Computed values

ordered Sn0.75Ge0.25 [No. 115] was studied in GFN1-xTB (tight binding), where its alloy formation energy referenced to the Fd-3m phases of germanium and tin equals -181.4 meV per atom.